formula  space group  case  method  result
wurtzite-stannite copper cadmium germanium sulfide  -  valence-band holes  HSE06 with spin–orbit coupling  maximum PF/τ at 300 K with a Seebeck coefficient of at least 100 μV/K in magnitude 8.8 ×10¹⁰ W/(m K² s)
BiSr4SbO  I4mm, #107  -  r2SCAN+rVV10  rms displacement of O along c at 298 K 0.154 Å; rms thermal displacement of O atoms normal to the c axis at 298 K 0.086 Å